Calculations on a surface Ir atom (bonded to 9 Ir, and to O of the adsorbate; 1.2 Å below the adsorbate-free surface's top heavy atom) beside intact adsorbed Mo(CO)6 on (2×2) phase of fcc-site O on Ir(111) at 1/4 ML coverage (adsorbed at an areal density of 0.98/nm²) with r²SCAN+rVV10 (remark: partly dissociated, with a bond stretched by over 18%; at best metastable, as a reacted form is lower; a bond of the surface opens) yield a shortest bond length Ir-Ir of 2.67 Å, a longest bond length Ir-Ir of 2.74 Å and a bond length Ir-O (to the adsorbate) of 2.31 Å.